Simulation summary

## KSn2I5 [Fmmm], Pb substituting for Sn, 1 in 8
SCAN results
remark: doubtful: the cells may differ in a second way, such as a distortion that only some of them made, so their differences needn't come from the stated change
calculated widest gap near the Fermi level: 1.816 eV
calculated gap between filled and empty levels: 1.816 eV